Calculated properties

Compound & Symmetry & Case & Theory & Result \\
\hline
HfZrSe₄ & - & freestanding sheet, +3% uniaxial strain along the shortest lattice vector, other dimensions fixed & LDA & lowest zone-centre optic mode frequency (negative when imaginary) 50.40 cm⁻¹ \\
orthorhombic GeSnO₄ & Cmmm, orthorhombic & - & SevenNet-0 (machine-learned potential) & average volume per atom 11.1 A^3/atom \\